compound, case, functional, remark, electric quadrupole interaction constant C_Q(⁶⁷Zn) [MHz]
low-density amorphous InGaZnO4 (5.24 g/cm³), "Zn atom (bonded to 4 O; 3.40 Å from the defect) at an O vacancy (charge +2; the missing O was bonded to 1 In, 1 Ga and 1 Zn; nearest metals In at 2.6 Å, Zn at 2.9 Å and Zn at 3.4 Å)", LAK on r²SCAN geometries, such values missed their lab check; a learned potential made the glass; includes a lasting rearrangement of the glass, -19.4
amorphous indium gallium zinc oxide with an atomic ratio of In:Ga:Zn = 3:1:2, "Zn atom (bonded to 4 O; 2.89 Å from the defect) at interstitial H (charge -1; as a hydroxyl; nearest metals Zn at 2.4 Å, Zn at 2.4 Å, Zn at 2.6 Å, In at 2.6 Å and In at 2.7 Å)", HSE06 on r²SCAN geometries, "such values missed their lab check; a learned potential made the glass; it may ionize in a larger cell; metals trap two of the electrons, and in HSE06 such forms are almost never as stable as charge +1; the sign means little, as η is near 1", -25.1